First-principles data

DFT (r2SCAN) run on Rh (Fm-3m, cubic), unsupported (110) film with a thickness of 1.21 nm, made, 9 atomic layers thick, top surface covered by an ordered hydrogen overlayer at 9.8 atoms nm⁻², T = 300 K, current ∥ [1-10] (remark: not checked against measurements; magnetic here, unlike the bulk, perhaps spuriously; functionals differ widely on its moments) finished: ballistic conductance per width (Fermi level shifted by -0.2 eV) = 24.6 G₀/nm, ballistic conductance per width (Fermi level shifted by -0.1 eV) = 23.5 G₀/nm, ballistic conductance per width (Fermi level shifted by +0.1 eV) = 24.2 G₀/nm, ballistic conductance per width (Fermi level shifted by +0.2 eV) = 24.9 G₀/nm
PBEsol + non-self-consistent spin-orbit coupling on rescaled r2SCAN geometries run on HfN (Fm-3m, cubic), unsupported (100) film with a thickness of 1.13 nm, made, 5-layer slab at 300 K, current in the [001] direction (remark: not checked against measurements) finished: ballistic conductance per width = 12.8 G₀/nm, ballistic conductance per cross-sectional area = 0.886 ×10¹⁵ S/m², ratio to the bulk's ballistic conductance per area = 0.844, ratio to the bulk's conductivity (at the same constant relaxation time) = 0.715
PBEsol on rescaled r2SCAN geometries run on TaN (Fm-3m, cubic), unsupported (100) film with a thickness of 1.32 nm, made, 6-layer slab at 300 K, current in the [001] direction (remark: not checked against measurements) finished: ballistic conductance per width = 17.0 G₀/nm, ballistic conductance per cross-sectional area = 1.00 ×10¹⁵ S/m², ratio to the bulk's ballistic conductance per area = 0.668, ratio to the bulk's conductivity (at the same constant relaxation time) = 0.520
RPBE on rescaled r2SCAN geometries run on Mo3Si (Pm-3n, cubic), unsupported (110) film with a thickness of 0.43 nm, made, 5 atomic layers, Si-terminated on both sides, T = 300 K, transport along [1-10] (remark: not checked against measurements) finished: ballistic conductance per width (Fermi level shifted by +0.2 eV) = 3.55 G₀/nm
PBEsol on rescaled r2SCAN geometries run on CoSi (P213), free-standing 0.76 nm thick (111) film, 12 atomic layers, unlike faces with the top one Co-terminated and cut 0.71 Å above the next Si layer, with 3 N atoms/nm² adsorbed in an ordered layer on the top face, 300 K, current along [1-21] (remark: not checked against measurements; functionals differ widely on its moments) finished: ballistic conductance per width (Fermi level shifted by -0.2 eV) = 2.47 G₀/nm, ballistic conductance per width (Fermi level shifted by -0.1 eV) = 2.60 G₀/nm, ballistic conductance per width (Fermi level shifted by +0.1 eV) = 2.39 G₀/nm, ballistic conductance per width (Fermi level shifted by +0.2 eV) = 2.07 G₀/nm
RPBE on rescaled r2SCAN geometries run on Re (P63/mmc), free-standing 0.89 nm thick (0001) film, 4 atomic layers, 300 K, current along [11-20] (remark: not checked against measurements) finished: ballistic conductance per width = 12.7 G₀/nm, ballistic conductance per cross-sectional area = 1.09 ×10¹⁵ S/m², ratio to the bulk's ballistic conductance per area = 0.993, ratio to the bulk's conductivity (at the same constant relaxation time) = 1.23
DFT (PBEsol) run on Pt (Fm-3m, cubic), unsupported (111) film with a thickness of 0.68 nm, made, 3 atomic layers thick, top surface covered by an ordered oxygen overlayer at 7.5 atoms nm⁻², T = 300 K, current ∥ [10-1] (remark: not checked against measurements) finished: ballistic conductance per width (Fermi level shifted by -0.2 eV) = 10.7 G₀/nm, ballistic conductance per width (Fermi level shifted by -0.1 eV) = 8.59 G₀/nm, ballistic conductance per width (Fermi level shifted by +0.1 eV) = 9.79 G₀/nm, ballistic conductance per width (Fermi level shifted by +0.2 eV) = 9.50 G₀/nm
PBEsol + non-self-consistent spin-orbit coupling on rescaled r2SCAN geometries run on Os (P63/mmc, hexagonal), unsupported (0001) film with a thickness of 1.08 nm, made, 5 atomic layers thick, top surface covered by an ordered hydrogen overlayer at 7.7 atoms nm⁻², T = 300 K, current ∥ [11-20] (remark: not checked against measurements) finished: ballistic conductance per width = 17.9 G₀/nm, ballistic conductance per cross-sectional area = 1.29 ×10¹⁵ S/m², ratio to the bulk's ballistic conductance per area = 1.14, ratio to the bulk's conductivity (at the same constant relaxation time) = 0.777, ratio to the clean film's ballistic conductance (along the same crystal direction) = 0.857
PBEsol + non-self-consistent spin-orbit coupling on rescaled r2SCAN geometries run on OsAl (Pm-3m), free-standing 2.97 nm thick (110) film, 14 atomic layers, 300 K, current along [001] (remark: not checked against measurements) finished: ballistic conductance per width (Fermi level shifted by -0.2 eV) = 42.7 G₀/nm, ballistic conductance per width (Fermi level shifted by -0.1 eV) = 41.4 G₀/nm, ballistic conductance per width (Fermi level shifted by +0.1 eV) = 38.8 G₀/nm, ballistic conductance per width (Fermi level shifted by +0.2 eV) = 35.8 G₀/nm
PBEsol + non-self-consistent spin-orbit coupling on rescaled r2SCAN geometries run on PtSi (Pnma, orthorhombic), unsupported (100) film with a thickness of 1.68 nm, made, 24-atomic-layer slab, both surfaces Si-terminated, unrelaxed spacing of 0.96 Å to the subsurface Pt layer, T = 300 K, transport along [001] (remark: not checked against measurements) finished: ballistic conductance per width = 6.92 G₀/nm, ballistic conductance per cross-sectional area = 0.320 ×10¹⁵ S/m², ratio to the bulk's ballistic conductance per area = 0.820, ratio to the bulk's conductivity (at the same constant relaxation time) = 0.570
PBEsol on rescaled r2SCAN geometries run on WC (P-6m2, hexagonal), unsupported (0001) film with a thickness of 1.28 nm, made, conduction along [11-20] at 300 K, ordered array of 6.8 oxygen adatoms per nm² on the upper face of 9 atomic layers ending in tungsten on both sides (remark: not checked against measurements) finished: ballistic conductance per width = 6.32 G₀/nm, ballistic conductance per cross-sectional area = 0.385 ×10¹⁵ S/m², ratio to the bulk's ballistic conductance per area = 1.27, ratio to the bulk's conductivity (at the same constant relaxation time) = 1.26, ratio to the clean film's ballistic conductance (along the same crystal direction) = 0.903
DFT (PBEsol) run on Co (P63/mmc, hexagonal), unsupported (0001) film with a thickness of 0.79 nm, made, 4 atomic layers thick, top surface covered by an ordered oxygen overlayer at 9.6 atoms nm⁻², T = 300 K, current ∥ [1-100] (remark: not checked against measurements) finished: ballistic conductance per width = 10.7 G₀/nm, ballistic conductance per cross-sectional area = 1.04 ×10¹⁵ S/m², ratio to the bulk's ballistic conductance per area = 0.960, ratio to the bulk's conductivity (at the same constant relaxation time) = 0.621, share of the ballistic conductance in the majority spin channel = 38 %